{"compound": "F_i in a melt-quenched a-InGaZnO₄ model, dT/dt = -270 K/ps during the quench", "system": "q = -1, Ga–F–Ga bridging fluoride, bond lengths 1.97 and 2.03 Å", "method": "DFT-r2SCAN", "remark": "a learned potential made the glass", "highest harmonic wavenumber of the defect's atoms, with the host held [cm-1]": 418, "Bader charge of that F [e]": -0.81}
{"compound": "α-cristobalite SiO₂(101) surface with 4.9 single silanols/nm²", "system": "etch step (*O)3Si(CH3) + H2O(g) → (*O)2Si(CH3)(OH) + *OH (H2O breaking the Si-O back bond), periodic slab with a lateral area of 1.63 nm²", "method": "r2SCAN+rVV10", "remark": "this method missed its lab check on barriers", "activation barrier (from the adsorbed state) [eV]": 1.99, "transition-state energy (relative to the separated reactants) [eV]": 1.37, "reverse barrier [eV]": 1.48}
{"compound": "RuO(acac)(ads) → RuO(ads) + acac(ads) on Ru(0001)", "system": "acac: acetylacetonate", "method": "harmonic transition-state theory on r2SCAN+rVV10//rev-vdW-DF2", "remark": "the same calculation in rev-vdW-DF2 missed its lab check on barriers; close to its periodic image, so may depend on the cell's size; the barrier may be too low, as DFT didn't follow the whole path", "log10 of the forward rate constant in s⁻¹ (200 °C)": 5.9, "log10 of the forward rate constant in s⁻¹ (300 °C)": 7.2, "log10 of the forward rate constant in s⁻¹ (400 °C)": 8.1, "log10 of the backward rate constant in s⁻¹ (300 °C, per site at unit coverages)": 8.2}